{"formula": "orthorhombic Cd2MgSSe2", "sg": "Imm2", "case": "substitutional bismuth on the selenium site (Bi_{Se}), on 1 of 10 sublattice sites", "xc": "LDA", "total spin moment m_s of the cell [μ_B]": 0.996, "maximum atom-resolved spin moment [μ_B]": 0.529}
{"formula": "trigonal ordered Ga0.5Al2.5N2P", "sg": "P3m1", "case": "neutral vacant nitrogen site (Va_{N}) (site 2 of 4), calculated in a cell of 36 atoms", "xc": "PBEsol", "remark": "doubtful", "total spin moment m_s of the cell [μ_B]": 0.200, "maximum atom-resolved spin moment [μ_B]": 0.009}
{"formula": "monoclinic lithium bismuth oxide Li3BiO4", "sg": "P2/c", "case": "neutral vacant lithium site (Va_{Li}) (site 2 of 3), calculated in a cell of 32 atoms", "xc": "PBEsol", "total spin moment m_s of the cell [μ_B]": 1, "maximum atom-resolved spin moment [μ_B]": 0.154}
{"formula": "tetragonal HgCuAgSiSe4", "sg": "I-4", "case": "substitutional bismuth on the mercury site (Bi_{Hg}), on 1 of 4 sublattice sites", "xc": "HISS", "remark": "doubtful", "total spin moment m_s of the cell [μ_B]": 0.250, "maximum atom-resolved spin moment [μ_B]": 0.051}
{"formula": "w-boron nitride", "case": "substitutional iron on the boron site (Fe_{B}), on 1 of 36 sublattice sites", "xc": "BEEF-vdW", "total spin moment m_s of the cell [μ_B]": 4.999, "maximum atom-resolved spin moment [μ_B]": 3.677}
{"formula": "zircon-type ScVO4", "sg": "I41/amd", "case": "Na substituting for V, 1 in 8", "xc": "r2SCAN+rVV10", "total spin moment m_s of the cell [μ_B]": 4, "maximum atom-resolved spin moment [μ_B]": 0.732}
{"formula": "orthorhombic beryllium silicon nitride", "sg": "Pna21", "case": "substitutional magnesium on the silicon site (Mg_{Si}), on 1 of 16 sublattice sites", "xc": "r2SCAN", "total spin moment m_s of the cell [μ_B]": 2, "maximum atom-resolved spin moment [μ_B]": 0.413}
{"formula": "Ba2WO5", "sg": "Pnma", "case": "Cu substituting for W, 1 in 4", "xc": "MS-B86bl", "total spin moment m_s of the cell [μ_B]": 1, "maximum atom-resolved spin moment [μ_B]": 0.578}
{"formula": "orthorhombic strontium manganese nitride Sr3MnN3", "sg": "Cmcm", "case": "substitutional cadmium on the manganese site (Cd_{Mn}), on 1 of 4 sublattice sites", "xc": "r2SCAN+rVV10", "total spin moment m_s of the cell [μ_B]": 3, "maximum atom-resolved spin moment [μ_B]": 1.480}
{"formula": "monoclinic In3PAs2", "sg": "Pm", "case": "substitutional iron on the indium site (Fe_{In}) (site 3 of 6), doped with 8.33% iron", "xc": "r2SCAN+rVV10", "total spin moment m_s of the cell [μ_B]": 5, "maximum atom-resolved spin moment [μ_B]": 3.634}
{"formula": "orthorhombic rubidium beryllium chloride RbBeCl3", "sg": "Cmc21", "case": "neutral hydrogen in an interstitial position (H_{i}), calculated in a cell of 30 atoms", "xc": "r2SCAN", "total spin moment m_s of the cell [μ_B]": 1, "maximum atom-resolved spin moment [μ_B]": 0.345}
{"formula": "rhombohedral barium nickel oxide Ba6Ni5O15", "sg": "R32", "case": "substitutional selenium on the nickel site (Se_{Ni}) (site 2 of 3), on 1 of 5 sublattice sites", "xc": "r2SCAN+rVV10", "total spin moment m_s of the cell [μ_B]": 4, "maximum atom-resolved spin moment [μ_B]": 1.599}
{"formula": "In6AlP5Sb2", "sg": "R3m", "case": "S substituting for P (site 2 of 5), 5% S", "xc": "TM", "remark": "doubtful", "total spin moment m_s of the cell [μ_B]": 0.164, "maximum atom-resolved spin moment [μ_B]": 0.011}
{"formula": "monoclinic potassium scandium titanium oxide KScTi2O6", "sg": "C2/c", "case": "substitutional tin on the scandium site (Sn_{Sc}), on 1 of 4 sublattice sites", "xc": "r2SCAN+rVV10", "total spin moment m_s of the cell [μ_B]": 1, "maximum atom-resolved spin moment [μ_B]": 0.139}
{"formula": "triclinic Fe3Li3Cs3AsS5", "sg": "P1", "case": "middle dopant–dopant configuration", "xc": "r2SCAN", "remark": "doubtful", "total spin moment m_s of the cell [μ_B]": 22, "pairwise interaction energy ΔE_int (positive = repulsive) [eV]": -0.002}
{"formula": "NaLiTa2S4", "sg": "P-3m1", "case": "neutral Li vacancy, 72-atom cell", "xc": "DD-RSH-CAM", "remark": "doubtful", "total spin moment m_s of the cell [μ_B]": 1}
{"formula": "hexagonal magnesium boron nitride", "sg": "P63/mmc", "case": "substitutional tantalum on the magnesium site (Ta_{Mg}) (3-fold site), on 1 of 24 sublattice sites", "xc": "PBEsol+SOC", "remark": "doubtful: the moment doesn't fit the electron count, so bands are partly filled on this k-mesh", "total spin moment m_s of the cell [μ_B]": 1.967, "maximum atom-resolved spin moment [μ_B]": 0.867, "maximum absolute local orbital moment [μ_B]": 0.068}
{"formula": "SiSe2", "sg": "P21/c", "case": "Ir substituting for Si (site 2 of 2), 1 in 8", "xc": "LDA", "remark": "doubtful", "total spin moment m_s of the cell [μ_B]": 0.052, "maximum atom-resolved spin moment [μ_B]": 0.021}
{"formula": "orthorhombic sodium nickel iron fluoride Na2NiFeF7", "sg": "Imma", "case": "substitutional indium on the nickel site (In_{Ni}), on 1 of 4 sublattice sites", "xc": "GAM", "remark": "not the ground state", "total spin moment m_s of the cell [μ_B]": 25, "maximum atom-resolved spin moment [μ_B]": 4.101}
{"formula": "monoclinic scandium gallium aluminum nitride ScGa3Al3N7", "sg": "Cm", "case": "substitutional zinc on the aluminum site (Zn_{Al}) (site 2 of 3), on 1 of 9 sublattice sites", "xc": "SOGGA", "total spin moment m_s of the cell [μ_B]": 0.984, "maximum atom-resolved spin moment [μ_B]": 0.190}
{"formula": "ordered Hf0.75Ti0.25SSe", "case": "substitutional chlorine on the sulfur site (Cl_{S}) (site 4 of 4) in a sheet, on 1 of 12 sublattice sites", "xc": "r2SCAN+rVV10", "remark": "doubtful", "total spin moment m_s of the cell [μ_B]": 0.989, "maximum atom-resolved spin moment [μ_B]": 0.250}
{"formula": "orthorhombic Hg2AgBS4", "sg": "Pmn21", "case": "substitutional thallium on the mercury site (Tl_{Hg}), on 1 of 8 sublattice sites", "xc": "LDA", "remark": "doubtful: the moment doesn't fit the electron count, so bands are partly filled on this k-mesh", "total spin moment m_s of the cell [μ_B]": 0.878, "maximum atom-resolved spin moment [μ_B]": 0.176}
{"formula": "tetragonal OsCs2O2Cl4", "sg": "I4/mmm", "case": "substitutional sulfur on the chlorine site (S_{Cl}), doped with 25% sulfur", "xc": "optB88-vdW", "total spin moment m_s of the cell [μ_B]": 1, "maximum atom-resolved spin moment [μ_B]": 0.552}
{"formula": "beta-silicon carbide", "case": "substitutional gold on the silicon site (Au_{Si}), on 1 of 27 sublattice sites", "xc": "TASK", "remark": "doubtful", "total spin moment m_s of the cell [μ_B]": 0.185, "maximum atom-resolved spin moment [μ_B]": 0.032}
{"formula": "trigonal strontium ruthenium cobalt oxide SrRuCoO6", "sg": "P312", "case": "neutral vacant oxygen site (Va_{O}), calculated in a cell of 27 atoms", "xc": "r2SCAN", "total spin moment m_s of the cell [μ_B]": 5, "maximum atom-resolved spin moment [μ_B]": 1.336}
{"formula": "Lu2GeSiO7", "sg": "Cm", "case": "Ga substituting for Si, 1 in 4", "xc": "PBEsol+D3", "total spin moment m_s of the cell [μ_B]": 0.999, "maximum atom-resolved spin moment [μ_B]": 0.598}
{"formula": "monoclinic GeCu2O4", "sg": "C2/c", "case": "substitutional silver on the copper site (Ag_{Cu}), on 1 of 8 sublattice sites", "xc": "r2SCAN", "remark": "doubtful", "total spin moment m_s of the cell [μ_B]": 2}
{"formula": "tetragonal lead palladium fluoride PbPdF4", "sg": "I4/mcm", "case": "substitutional copper on the palladium site (Cu_{Pd}), on 1 of 4 sublattice sites", "xc": "TASK", "total spin moment m_s of the cell [μ_B]": 1, "maximum atom-resolved spin moment [μ_B]": 0.750}
{"formula": "tetragonal intermetallic MnFe2Al", "sg": "I4/mmm", "case": "substitutional arsenic on the aluminum site (As_{Al}), on 1 of 8 sublattice sites", "xc": "PBEsol", "remark": "doubtful: the moment doesn't fit the electron count, so bands are partly filled on this k-mesh", "total spin moment m_s of the cell [μ_B]": 1.203, "maximum atom-resolved spin moment [μ_B]": 2.392}
{"formula": "stannite Cu2CdSiTe4", "sg": "I-42m", "case": "Se substituting for Cu, 1 in 8", "xc": "PBEsol", "remark": "doubtful: the moment doesn't fit the electron count, so bands are partly filled on this k-mesh", "total spin moment m_s of the cell [μ_B]": 0.594, "maximum atom-resolved spin moment [μ_B]": 0.146}
{"formula": "wurtz-stannite Cu2MgSiSe4", "case": "substitutional antimony on the silicon site (Sb_{Si}), on 1 of 4 sublattice sites", "xc": "LDA", "remark": "doubtful", "total spin moment m_s of the cell [μ_B]": 0.005, "maximum atom-resolved spin moment [μ_B]": 0.001}
{"formula": "trigonal mercuric oxide", "sg": "P3221", "case": "substitutional copper on the mercury site (Cu_{Hg}), on 1 of 12 sublattice sites", "xc": "r2SCAN+D3(BJ)", "total spin moment m_s of the cell [μ_B]": 1, "maximum atom-resolved spin moment [μ_B]": 0.622}